First-principles data

GaMe3 adsorbed on Ge(100)-(2×1), with one H on each dimer atom, coverage 0.78 per nm², intact by RPBE-D3//r2SCAN+rVV10 (remark: not checked against measurements; at best metastable, as a reacted form is lower in r2SCAN+rVV10) → adsorption energy (negative if bound) -0.43 eV
SiH₄ on the bare (010) surface of orthorhombic NiSi (Pnma, b the shortest lattice parameter), coverage 0.89 per nm², intact by RPA@PBEsol//r2SCAN+rVV10 (remark: not checked against measurements; the thin slab distorts; the surface is metastable, as it has a lower form; at best metastable, as a reacted form is lower in r2SCAN+rVV10) → adsorption energy (negative if bound) -0.46 eV
1,2,4-triazole adsorbed on TiN(111), with a full layer of O in the places of the next N, and H on one O in three, coverage 1.08 per nm², intact by r2SCAN+rVV10 (remark: not checked against measurements; an idealized termination) → adsorption energy (negative if bound) -0.93 eV
CO₂ on the Al/Co-terminated (110) surface of CoAl by r2SCAN+rVV10//rev-vdW-DF2 (remark: the same calculation in rev-vdW-DF2 missed its lab check; the slab's lower magnetic state isn't used) → adsorption energy (negative if bound) -1.02 eV, formation energy (against H2O(g), CH4(g) and H2(g)) 1.31 eV
SiCl₄ on mono-H-terminated Si(100)-(2×1), both dimer atoms carrying one H each, coverage 0.85 per nm², intact by r2SCAN+rVV10 (remark: not checked against measurements) → adsorption energy (negative if bound) -0.30 eV
atomic H adsorbed on fluorinated monoclinic HfO2(001), with 7.6 bridging F per nm², coverage 0.95 per nm² by RPBE-D3//r2SCAN+rVV10 (remark: not checked against measurements; one of several forms of this termination; the surface is metastable, as it has a lower form) → adsorption energy (negative if bound) -0.70 eV, adsorption energy (against half a free H2 molecule) 1.59 eV
H2O adsorbed on bare monoclinic WO3(001), coverage 0.92 per nm², intact by r2SCAN+rVV10 → adsorption energy (negative if bound) -1.24 eV
InCl₃ adsorbed on the hydroxylated anatase TiO₂ (001) surface (4.7 terminal OH nm⁻²), coverage 0.78 per nm², intact by RPBE-D3//r2SCAN+rVV10 (remark: not checked against measurements; the real surface's reconstruction is left out; counts from the monomer, though the vapour can be largely dimers) → adsorption energy (negative if bound) -1.46 eV
adsorbed Al(N(CH₃)₂)Br₂ on the Al-terminated (110) facet of Al₃Ta by optB88-vdW//rev-vdW-DF2 (remark: the same calculation in rev-vdW-DF2 missed its lab check) → adsorption energy (negative if bound) -2.83 eV, formation energy (against Al(s), HBr(g), CH4(g), NH3(g) and H2(g)) -3.64 eV
SiHCl₃ adsorbate on non-crystalline SiO₂ with an areal density of 4.1 OH groups per nm², coverage 0.69 per nm², intact by HSE06-D3//r2SCAN+rVV10 (remark: the same calculation in r2SCAN+rVV10 missed its lab check; one small patch, and a learned potential made the glass; the surface is metastable, as it has a lower form) → adsorption energy (negative if bound) -0.78 eV
SiHMe3 adsorbed on Si0.5Ge0.5(100)-(2×1), with one H on each dimer atom, coverage 0.82 per nm², intact by HSE06-D3//r2SCAN+rVV10 (remark: not checked against measurements; one random arrangement of the alloy) → adsorption energy (negative if bound) -0.45 eV
OH on unpassivated, bare Rh(111), coverage 1.01 per nm², intact by vdW-DF2 (remark: the same calculation in r2SCAN+rVV10 missed its lab check) → adsorption energy (negative if bound) -2.71 eV
RuOF on B-precovered Ru(0001) (23.6 B/nm²), 1.02 nm² cell by optB88-vdW//rev-vdW-DF2 (remark: the same calculation in rev-vdW-DF2 missed its lab check on clean surfaces; a pose with a barely broken bond is lower; an adsorbed state may be short-lived; the layer has a lower arrangement that the search missed; the search may have missed a lower arrangement of the layer) → adsorption energy (negative if bound) -6.43 eV, change in adsorption energy from the clean surface (positive if weaker) -1.53 eV
SiMe3(NMe2) adsorbed on amorphous InGaZnO4 with 6.9 OH per nm², coverage 0.86 per nm², intact by RPBE-D3//r2SCAN+rVV10 (remark: not checked against measurements; one small patch, and a learned potential made the glass; the surface is metastable, as it has a lower form) → adsorption energy (negative if bound) -1.02 eV
CH4 adsorbed on Cu(111) by rev-vdW-DF2 (remark: this method missed its lab check) → adsorption energy (negative if bound) -0.12 eV
Si2H6 adsorbed on fluorinated monoclinic ZrO2(-111), with 18.0 F per nm², coverage 0.75 per nm², intact by rev-vdW-DF2//r2SCAN+rVV10 (remark: not checked against measurements; the surface is metastable, as it has a lower form) → adsorption energy (negative if bound) -0.35 eV
AlBr/Mo(111) by optB88-vdW//rev-vdW-DF2 (remark: the same calculation in rev-vdW-DF2 missed its lab check; some starts fell apart, so it may be short-lived) → adsorption energy (negative if bound) -3.52 eV, formation energy (against Al(s), HBr(g) and H2(g)) -3.32 eV
aniline adsorbed on a free monolayer of MoS2, coverage 0.72 per nm², intact by HSE06-D3//r2SCAN+rVV10 (remark: not checked against measurements) → adsorption energy (negative if bound) -0.85 eV
atomic I adsorbate/RhAl(110) (mixed Al/Rh termination) by rev-vdW-DF2 (remark: this method missed its lab check) → adsorption energy (negative if bound) -3.13 eV, formation energy (against HI(g) and H2(g)) -2.00 eV
CH3 adsorbed on Ir(111) precovered with 5.8 CH3C per nm², 1.03 nm² cell by rev-vdW-DF2 (remark: this method missed its lab check on clean surfaces) → adsorption energy (negative if bound) -2.11 eV, change in adsorption energy from the clean surface (positive if weaker) 0.12 eV
EtCOOH adsorbed on Co(0001), with a full layer of H in fcc hollows, coverage 1.19 per nm², intact by rev-vdW-DF2 (remark: not checked against measurements) → adsorption energy (negative if bound) -0.37 eV
SiH4 adsorbed on GaN(0001), with H on three in four of the top Ga atoms, coverage 0.95 per nm², intact by RPBE-D3//r2SCAN+rVV10 (remark: not checked against measurements; the slab has an unscreened polarization field) → adsorption energy (negative if bound) -0.51 eV
SiF₂I₂ adsorbed on Si-terminated t-MoSi₂(112) by optB88-vdW//rev-vdW-DF2 (remark: the same calculation in rev-vdW-DF2 missed its lab check) → adsorption energy (negative if bound) -0.66 eV, formation energy (against HF(g), SiH4(g), HI(g) and H2(g)) -4.55 eV
NH3 adsorbed on a free sheet of graphene, coverage 0.77 per nm², intact by RPA@PBEsol//r2SCAN+rVV10 → adsorption energy (negative if bound) -0.11 eV
HCl on unpassivated, bare Au(111), coverage 0.86 per nm², intact by vdW-DF2 (remark: the same calculation in r2SCAN+rVV10 missed its lab check; the real surface's reconstruction is left out) → adsorption energy (negative if bound) -0.18 eV
AlH3(N(CH3)3) adsorbed on Al-terminated θ-CuAl2(001) precovered with 2.2 acac per nm², 1.83 nm² cell, acac: acetylacetonate by r2SCAN+rVV10//rev-vdW-DF2 (remark: the same calculation in rev-vdW-DF2 missed its lab check on clean surfaces; the surface itself rearranges; the layer rearranges into a higher form than its reference, and a lower one may exist; the layer has a lower arrangement that the search missed) → adsorption energy (negative if bound) -1.58 eV
Hf(CH3)2Cp2 adsorbed on Hf/N-terminated HfN(100) by optB88-vdW//rev-vdW-DF2 (remark: the same calculation in rev-vdW-DF2 missed its lab check; the program warned about an electronic state) → adsorption energy (negative if bound) -1.24 eV, formation energy (against Hf(s), CH4(g) and H2(g)) 9.53 eV
Al(CH3C(O)CHC(O)CH3)I2 adsorbed at the Al/Ir-terminated (110) face of IrAl, acac: acetylacetonate by r2SCAN+rVV10//rev-vdW-DF2 (remark: the same calculation in rev-vdW-DF2 missed its lab check; some starts fell apart, so it may be short-lived) → adsorption energy (negative if bound) -2.87 eV, formation energy (against Al(s), CH4(g), H2O(g), HI(g) and H2(g)) -1.00 eV
HF adsorbed on bare NiO(100), coverage 0.73 per nm², intact by HSE06-D3//r2SCAN+rVV10 (remark: not checked against measurements; no Hubbard U; at best metastable, as a reacted form is lower in r2SCAN+rVV10) → adsorption energy (negative if bound) -0.63 eV
atomic F adsorbed on θ-TaN(0001), with a full layer of NH in the places of the next N, coverage 1.12 per nm² by RPA@PBEsol//r2SCAN+rVV10 (remark: not checked against measurements; an idealized termination; at best metastable, as a reacted form is lower in r2SCAN+rVV10; a bond of the surface opens) → adsorption energy (negative if bound) -2.59 eV
RuCp2 adsorbed on bare AlN(10-10), coverage 1.08 per nm², intact by ωB97M-V//r2SCAN+rVV10 (remark: not checked against measurements; partly dissociated, with a bond stretched by over 18%) → adsorption energy (negative if bound) -1.41 eV
Ru(EtCp)2 adsorbed on fluorinated β-Ga2O3(010), with 2.9 terminal F and 8.7 bridging F per nm², coverage 0.73 per nm², intact by HSE06-D3//r2SCAN+rVV10 (remark: not checked against measurements; the surface is metastable, as it has a lower form; a bond of the surface opens) → adsorption energy (negative if bound) -1.80 eV